The (11-20) surface plane of Al2N4ScY [#166] (4.7 Å film) was studied in PBEsol, where its surface energy equals 2.62 J/m2.
Within PBEsol, Co2Cr [#139] is found to have a volume of 10.3 Å³/atom.
Zn substituting for Al (site 5 of 6) in Al6PAs5 [Pm] (1 in 12) was studied in r²SCAN, where its calculated widest gap near the Fermi level equals 1.610 eV and its calculated gap between filled and empty levels equals 0.000 eV.
Co6IrPd [#25] was studied in r²SCAN, where its magnetic moment equals 1.48 μB/atom.
Within PET-MAD-S 1.6 (machine-learned potential), the (001) surface plane of N5Sc4Y [#87] (6.9 Å film) is found to have a surface energy of 1.30 J/m2.
Be2CdTe4Zn [#8] was studied in PET-OMat-S (machine-learned potential), where its volume equals 27.4 Å³/atom.
Substitutional N on the S site in NbS2Se2Sn [#10] (1 in 8) was studied in PBE+D3(BJ), where its lattice constant a equals 5.830 Å, its lattice constant b equals 3.553 Å, its lattice constant c equals 6.478 Å, its mean distance from the doped site to its 3 nearest neighbours equals 2.105 Å and its change in volume per atom equals -0.926 %.
Within r²SCAN, a neutral missing As atom (next to 1 Al and 3 Ga) in AlAs3Ga2 [#8] (30-atom cell, from the pure elements) is found to have a formation energy of 3.99 eV.
Within PBEsol, LiGaSeS [Cm] is found to have a mean distance from S to its 4 nearest neighbours of 2.366 Å and a mean distance from Se to its 4 nearest neighbours of 2.464 Å.
A freestanding sheet of arsenic selenide (As2Se3) [#166] (1 layer) was studied in HSE06, where its calculated smallest direct gap equals 1.509 eV. Experiment gives bulk As2Se3 (phase not stated) a smallest direct gap of 2.2 eV (single crystal, optical absorption and photoconduction).
A neutral missing O atom (site 2 of 3) in Ge3O8Sn [#65] (24-atom cell, from the pure elements) was studied in LDA, where its formation energy equals 4.61 eV.
Within PBEsol, the (11-20) surface of AgAl [R-3m] (10.2 Å film) is found to have a surface energy of 1.05 J/m2.